Calculations on F on O's site in amorphous InGaZnO4 of low density (5.53 g/cm³) (at an O site originally bonded to Ga at 1.83 Å, Zn at 1.98 Å, In at 2.16 Å, Zn at 2.49 Å) with HSE06 hybrid DFT (remark: a learned potential made the glass; not checked against measurements; one site in one model; in a larger cell the conduction band may take its electrons) yield an E$_c$ − ε(1+/1-) of -0.59 eV.